Simulation summary

Task: estimate the r2SCAN on r2SCAN+rVV10 geometries result for a polar o-phase (Pca21) HfO2 (001) film with 8 layers of metal ions and vacuum on both sides (polar axis [001], coverage of 2 H2O per 26 Å² on each face, with 1 H⁺ per 26 Å² shifted from the positive face to the negative face) (remark: not checked against measurements).
Answer: surface energy γ (mean of both faces, relative to the crystal and free H2O at 0 K) -0.22 J/m², formation energy relative to monoclinic P21/c bulk and gas-phase H2O at 0 K 16.4 meV per cation and relative energy of the parent bulk polymorph, referenced to bulk monoclinic P21/c 61.7 meV per cation

Q: What does r2SCAN on r2SCAN+rVV10 geometries give for a polar o-phase (Pca21) ZrO2 (110) film with 5 layers of metal ions and vacuum on both sides (c as the polar axis, unpassivated) (remark: not checked against measurements)?
A: The surface energy γ (mean of both faces) is 1.74 J/m², the excess energy over the monoclinic bulk crystal (space group P21/c) is 858.4 meV per cation, the relative energy of the parent bulk polymorph, referenced to bulk monoclinic P21/c is 50.0 meV per cation and the magnitude of the vacuum potential step across the slab is 0.13 eV.

Q: What does one-shot HSE06 on r2SCAN+rVV10 orbitals and geometries give for a t-Hf0.5Zr0.5O2 (101) slab in vacuum (P42/nmc, 4 cation layers) (Miller indices referred to a 3.6 × 3.6 × 5.2 Å cell, alternating Hf and Zr planes, clean surface) (remark: not checked against measurements)?
A: The surface energy γ (mean of both faces) is 1.18 J/m², the excess energy over the monoclinic bulk crystal (space group P21/c) is 540.1 meV per cation and the relative energy of the parent bulk polymorph, referenced to bulk monoclinic P21/c is 125.9 meV per cation.

Task: estimate the one-shot HSE06 on r2SCAN+rVV10 orbitals and geometries result for an isolated AlN(10-10) slab of 6 cation planes built from the P6_3mc wurtzite phase (bare slab, in-plane cell relaxed, areas from the unrelaxed cell) (remark: not checked against measurements).
Answer: surface energy γ (mean of both faces) 2.35 J/m² and relative energy (bulk P63mc wurtzite taken as zero) 376.6 meV per cation

Q: What does r2SCAN on r2SCAN+rVV10 geometries give for the 4-cation-layer unsupported (101) slab of anatase TiO2 (space group I41/amd) (2 by 1 cell, each surface having taken up 4 HF for every 39 Å²) (remark: not checked against measurements)?
A: The surface energy γ (mean of both faces, relative to the crystal and free HF at 0 K) is -1.08 J/m² and the adsorption energy per HF relative to the bare film (negative if favorable) is -1.055 eV.